We ran DD-RSH-CAM on Mg-site K in rocksalt magnesium oxide and found that its distance from the K atom to its nearest neighbour, O (charge +1) is 2.22 Å and its displacement of the K atom from the lattice site (charge +1) is 0.03 Å.

We ran r²SCAN on Pb-site K in orthorhombic lead zirconate (on the 4h site with 8 O neighbours at a mean 2.73 Å) and found that its distance from the K atom to its nearest neighbour, O (charge +1) is 2.71 Å and its displacement of the K atom from the lattice site (charge +1) is 0.26 Å.